DFT results

Sr3Mn2O8 [R-3m, rhombohedral]
functional: LDA+U
highest spin moment of any atom: 1.746 μB

RbN3 [R-3m]
functional: HSE06
calculated bandgap energy: 5.13 eV

Mg3La2 [C2/m]
functional: PET-MAD-S 1.6 (machine-learned potential)
remark: doubtful: the cells may differ in a second way, such as a distortion that only some of them made, so their differences needn't come from the stated change
largest normal-mode wavenumber at the simulation cell's Brillouin-zone center: 235.1 cm^-1

Mn2CdHgS3Se [Pm, monoclinic], at the lattice parameters of Zn2CdHgS3Se
functional: SCAN0
highest spin moment of any atom: 4.524 μB